LiAlSe2 (lithium aluminum diselenide) in Pna21, no. 33 by r2SCAN+rVV10 -> formation energy per atom -1.25 eV per atom
cubic Li$_{3}$Al in Fm$\bar{3}$m by DFT (PBE) -> formation energy per atom -0.09 eV per atom
orthorhombic CsLiNpSe$_{2}$S in Cmcm by r2SCAN meta-GGA -> formation energy per atom -1.71 eV per atom
ZrCoNiAl in F-43m by DFT (PBE) -> formation energy per atom -0.54 eV per atom